Calculated properties

Formula  Symmetry  Case  Theory  Remark  Result
C<sub>2</sub>H<sub>4</sub> adsorbate on Si(111) with a complete Si–Cl termination layer  -  coverage 0.87 per nm², intact  RPBE-D3//r2SCAN+rVV10  not checked against measurements  adsorption energy E<sub>ads</sub> (negative = exothermic) -0.17 eV
an N dangling bond (backed by three Ga) with added Cl near the interface of Si3N4 on the polar faces of Al0.25Ga0.75N  -  1.0 Å into the Al0.25Ga0.75N from interface 2, the N face, (000-1), of Al0.25Ga0.75N against Si3N4  r2SCAN meta-GGA  one site in one model; the site was built around H, so may be tight; a lower structure may be missing; the passivant also bonds to other atoms; not checked against measurements  binding energy of Cl relative to a free Cl atom (positive if bound), charge state 0 before and after binding 0.33 eV; E<sub>b</sub> vs. free Cl atom (E<sub>F</sub> = E<sub>V</sub> of Al<sub>0.25</sub>Ga<sub>0.75</sub>N, positive when bound) 1.11 eV
As-vacancy defect near the interface of pseudomorphically strained Al<sub>0.25</sub>Ga<sub>0.75</sub>As on GaAs(001)  -  6.4 Å into the GaAs from interface 1, at a site bonded to 4 Ga  TASK  one site in one model; the defect moves or rebonds away from this site; not converged with the cell's size; the same calculation in HSE06 missed its lab check  U_eff = E(q+1) + E(q−1) − 2E(q) at q = -1 0.42 eV; U_eff = E(q+1) + E(q−1) − 2E(q) at q = -2 -0.43 eV
one Cl atom on free-standing monolayer h-BN with a four-atom hole (one N and its three neighbours) whose 6 rim atoms are replaced by O  -  where it lands  HSE06-D3(BJ) on r2SCAN+rVV10 geometries  -  total spin moment M<sub>s</sub> 1 μB; theoretical E<sub>LUMO</sub> − E<sub>HOMO</sub> at Γ (68 sheet atoms per periodic cell) 1.47 eV
pre-reactive complex for gas-phase ligand exchange between RhF<sub>6</sub> and SiH<sub>3</sub>N(CH<sub>3</sub>)<sub>2</sub> to give Rh(N(CH<sub>3</sub>)<sub>2</sub>)F<sub>5</sub> and SiH<sub>3</sub>F  -  quartet  r2SCAN-D4//ωB97X-D3(BJ)  not checked against measurements  ΔH_298 with respect to the isolated reactants -182.0 kJ/mol
amorphous In-Ga-Zn-O (In:Ga:Zn = 1:3:2)  -  Ga atom (bonded to 5 O; 3.41 Å from the defect) at an O vacancy holding one H (charge +1; as H on metal; the missing O was bonded to 1 Ga and 3 Zn; nearest metals Zn at 1.9 Å, Zn at 1.9 Å, Ga at 2.4 Å, Zn at 3.0 Å and Ga at 3.4 Å)  r2SCAN meta-GGA  not checked against measurements; a learned potential made the glass; without the cell's charged background, about 0.2 eV higher per unit of positive charge; with the core hole its sign may differ  initial-state gallium 1s core-electron binding energy minus its mean value in the film without defects 0.07 eV; initial-state gallium 1s core-electron binding energy minus that of the same atom without the defect 0.21 eV
wurtzite aluminum nitride  -  O<sub>N</sub>-O<sub>N</sub> complex, charge -1, spin 1/2, about C1 symmetry, nucleus: Al with 4 N at 1.85 to 1.90 Å, 5.32 Å from the atom with the most spin  HSE06 hybrid DFT  this charge is never the stable one; the isotropic part lacks core polarization  isotropic component of the aluminum-27 hyperfine interaction 28.3 MHz; axial part b of the aluminum-27 hyperfine interaction (A∥ = A<sub>iso</sub> + 2b) 1.38 MHz
C-type scandia  -  Gd<sub>Sc</sub>, on the 24d site with 6 O neighbours at a mean 2.12 Å, with the pure elements as reservoirs  HSE06 hybrid DFT  a hybrid suits this metal reservoir poorly; the guest's 4f shell is frozen; not checked against measurements  defect formation enthalpy with the Fermi energy at midgap 0.97 eV; defect charge state q (E<sub>F</sub> at midgap) 0.00 e; defect formation energy at the valence band maximum (q = 0) 0.97 eV
ordered Hf<sub>0.5</sub>Zr<sub>0.5</sub>O<sub>2</sub>  P-1, #2  Ar<sub>i</sub>, an ordered alloy, with the pure elements as reservoirs  r2SCAN with HSE06 band edges  a lower state may be missing; not checked against measurements  defect formation enthalpy with the Fermi energy at midgap 6.54 eV; defect charge state q (E<sub>F</sub> at midgap) 0.00 e
Ni2Si  Pnma  dissolved Cd, rich limits set by the pure elements or spontaneous vacancies, ignoring other compounds  r2SCAN meta-GGA  not checked against measurements; the whole cell distorts, so it may depend on the cell's size; this route is in doubt  activation energy for interstitial diffusion at equilibrium under Ni-rich conditions, referenced to the most stable site 6.13 eV; activation energy for interstitial diffusion at equilibrium under Si-rich conditions, referenced to the most stable site 4.87 eV
amorphous Ga<sub>2</sub>O<sub>3</sub> (a-Ga<sub>2</sub>O<sub>3</sub>)  -  Ga atom (neighbours O at 1.85, 1.85, 1.87 and 1.88 Å; nearest metal Ga at 2.85 Å; 2.23 Å from the defect) at an O vacancy (charge +2; the missing O was bonded to 3 Ga; nearest metals Ga at 2.2 Å, Ga at 2.5 Å, Ga at 2.5 Å, Ga at 3.0 Å and Ga at 3.6 Å)  r2SCAN ΔSCF  not checked against measurements; a learned potential made the glass; without the cell's charged background, about 0.2 eV higher per unit of positive charge  gallium 2p core-level binding energy minus its mean value in the film without defects 0.66 eV
hafnia  Pca2<sub>1</sub>, #29  Si<sub>Hf</sub>-O<sub>i</sub> complex, charge +1, spin 1/2, about C1 symmetry, nucleus: Hf with 8 O at 2.03 to 2.87 Å, 2.87 Å from the atom with the most spin  r2SCAN on HSE06 geometries  the electron may be partly the host's own  N↑ − N↓ in the atom's Voronoi cell -0.001 electrons
indium gallium oxide (amorphous, 1 In per 1 Ga)  -  Ga atom (bonded to 5 O; 3.98 Å from the defect) at an O vacancy holding one H (charge -1; as H on metal; the missing O was bonded to 2 In and 2 Ga; nearest metals Ga at 1.9 Å, In at 2.1 Å, In at 2.2 Å, Ga at 2.3 Å and Ga at 3.6 Å)  HSE06 on r2SCAN geometries  such values missed their lab check; a learned potential made the glass; metals trap two of the electrons, and in HSE06 such forms are almost never as stable as charge +1  NQCC C_Q for Ga-71 22.1 MHz
gaseous GeCl3(OMe)  -  name: trichloro(methoxy)germane  binary-encounter-Bethe (BEB) theory on Hartree-Fock orbitals with an ωB97M-V threshold  this method missed its lab check  maximum of the total ionization cross section σ<sub>ion</sub>(E) for electron collisions 15.3 Å²
amorphous In-Ga-Zn-O (In:Ga:Zn = 3:1:1)  -  In atom (bonded to 5 O and 1 H; to 5 O without the defect; 2.11 Å from the defect) at interstitial H (charge -1; as H on metal; nearest metals Zn at 1.9 Å, In at 1.9 Å, In at 2.1 Å, In at 3.1 Å and In at 3.2 Å)  r2SCAN meta-GGA  not checked against measurements; a learned potential made the glass; usually not the lowest form at this charge; includes a lasting rearrangement of the glass; without the cell's charged background, about 0.2 eV higher per unit of positive charge; with the core hole its sign may differ  initial-state indium 1s core-electron binding energy minus its mean value in the film without defects 0.08 eV; initial-state indium 1s core-electron binding energy minus that of the same atom without the defect 0.13 eV
amorphous SiO<sub>2</sub> with 1.4 free OH per nm²  -  ligand transfer O* + Hacnac → O-H* + acnac* (acnac = 4-iminopent-2-en-2-olate), which hands acnac to a top Si atom (originally bonded to 4 O), 1.45 nm² cell  HSE06-D3(BJ)//r2SCAN+rVV10  not checked against measurements; another Si also takes a fifth neighbour, which the equation doesn't show; one patch of a glass that a learned potential made; the site is in a strained three-membered ring; the surface is metastable, as it has a lower form  binding energy of the reactant on the surface before reaction (negative if bound) -2.27 eV; product energy with respect to the separated reactants -1.20 eV
F_O in amorphous In-Ga-Zn-O (In:Ga:Zn = 1:4:1)  -  at an O site originally bonded to Ga at 1.81 Å, Ga at 1.93 Å, Ga at 1.94 Å, Fermi level at the conduction band minimum, against ½F2 and ½O2  HISS  a learned potential made the glass; not checked against measurements; one site in one model  E^f (q = +1) 0.04 eV
clean (0001) surface of ruthenium  -  band of the skeletal bend at CH bonded to two C and Ru (mixed with the bend of CH bonded to two C and Ru; the 2nd highest in wavenumber of 4 such; one mode per cell) at the reacting site after the step RuCp2 → C10H9Ru* + H* (RuCp2 dissociates at a C-H bond of a ring), 1.0 nm² cell  r2SCAN+rVV10  the product may have lower forms  band composition (share of the assigned motion) 20 %
surface-hydroxylated bixbyite Y<sub>2</sub>O<sub>3</sub>(111) (3.1 × 10¹⁴ bridging OH/cm²) after HCl uptake of 0.5 × 10¹⁴ cm⁻²  -  reaction HCl(g) → HCl(surface, split or whole), 1.94 nm² cell  RPBE//r2SCAN+rVV10  not checked against measurements  mean energy of reaction for building up this coverage from zero -2.18 eV
reaction C2H2* → 2 CH* on Al-terminated θ-CuAl2(001) precovered with 5.5 N per nm²  -  1.46 nm² cell  RPBE//rev-vdW-DF2  the surface itself rearranges; the layer rearranges into a higher form than its reference, and a lower one may exist; an adsorbed state may be short-lived; the barrier may be too high, as the path starts above the reactants' lowest state  E<sub>a</sub> from the adsorbed reactant 1.14 eV
gallium zinc oxide (amorphous, 1 Ga per 5 Zn)  -  O atom (bonded to 1 Ga and 2 Zn; 2.64 Å from the defect) at an O vacancy holding one H (charge +1; as H on metal; the missing O was bonded to 2 Ga and 1 Zn; nearest metals Ga at 1.9 Å, Ga at 2.0 Å, Zn at 2.6 Å, Zn at 3.0 Å and Zn at 3.4 Å)  r2SCAN meta-GGA  not checked against measurements; a learned potential made the glass; without the cell's charged background, about 0.2 eV higher per unit of positive charge; with the core hole its sign may differ  initial-state oxygen 1s core-electron binding energy minus its mean value in the film without defects 0.08 eV; initial-state oxygen 1s core-electron binding energy minus that of the same atom without the defect 0.26 eV
Ta  Im-3m  interstitial He, under 1 bar of He, if no compound forms  PBEsol on rescaled r2SCAN geometries  not checked against measurements  log10 of the helium solubility (atoms per host atom) at 100 °C -51.3; log10 of the helium solubility (atoms per host atom) at 400 °C -30.8; log10 of the helium solubility (atoms per host atom) at 800 °C -21.3
zinc-blende GaAs  F-43m  Be on Ga's site next to a vacancy of As, net spin 0 μB at charge +2 and 1 μB at charge +1  DD-r2SCAN  one charge is never the lowest (negative U); such barriers missed their lab check, and real ones can be far lower  ΔE<sub>b</sub> for hole capture, q = +1 (classical, from potential energy curves along the configuration coordinate) 0.00 eV; Marcus barrier for hole capture in charge state +1 0.00 eV
the aqueous cleavage of the Si-O bond of SiF3-OSiH3 (a cluster model of SiO2) by acetic acid  -  3 further explicit waters, etchant at 1 mol/L, associative path  LC-ωPBE-D3(BJ)/SMD//B3LYP-D4  this method missed its lab check; the change with temperature is unreliable  per-bond log10 TST rate (rate in s⁻¹) for 1 M etchant at T = 80 °C 3.3